Within HSE, interstitial O in a stack of amorphous HfO2 and amorphous SiO2 between TiN(001) electrodes with 1.7 more O per nm² (4.2 Å from the electrode's outer plane at interface 1 (with the amorphous HfO2), in the amorphous HfO2, 8.6×10¹³ per cm²) (remark: one site in one model; the defect moves or rebonds away from this site) is found to have a number of Bader electrons that the electrode gains from the defect of -0.91, a length of the O atom's shortest bond, to Hf of 2.010 Å and a Bader charge of the O atom of -1.31 e.